DFT results

Compound & Symmetry & System & Functional & Remark & Isotropic ²⁷Al HFCC [MHz] & ²⁷Al anisotropic hyperfine constant b (A∥ = a + 2b) [MHz] \\
\hline
α-Al2O3 & R-3c & N on O's site next to Zr on Al's site, charge +1, spin 1/2, about C1 symmetry, nucleus: Al with 5 O at 1.81 to 2.03 Å and 1 N at 1.93 Å, 1.93 Å from the atom with the most spin & HSE06 hybrid DFT & the isotropic part lacks core polarization & -23.0 & 1.34 \\
wurtzite AlN & No. 186 & Hf–Hf defect pair (HfAl–HfAl), charge -1, spin 1/2, about Cs symmetry, nucleus: Al with 4 N at 1.83 to 1.91 Å, 3.01 Å from the atom with the most spin & PBEsol on HSE06 geometries & the isotropic part lacks core polarization & 14.4 & 1.26 \\